Computed values

With r²SCAN+rVV10, we obtain for LiBaSb [P63/mmc] an average QTAIM charge of Li of 0.86 e, an average QTAIM charge of Ba of 1.29 e and an average QTAIM charge of Sb of -2.14 e.
Calculations on In2Te3 [C2/m] with r²SCAN+rVV10 yield an average QTAIM charge of In of 0.83 e and an average QTAIM charge of Te of -0.55 e.